Computed values

cubic AgTi in Pm$\bar{3}$m, no. 221
functional: PBEsol+DMFT
highest long-lived on-site d-electron moment in the paramagnetic (PM) phase: 0.826 μ_B
highest instantaneous on-site magnetic moment of the d electrons: 1.835 μ_B
quasi-particle mass in units of the bare band mass: 1.847

monoclinic PNO$_{2}$Cl$_{6}$ in C2/m, no. 12
functional: mBEEF
remark: doubtful: it includes the strain energy of another functional's geometry
formation enthalpy: -0.34 eV/atom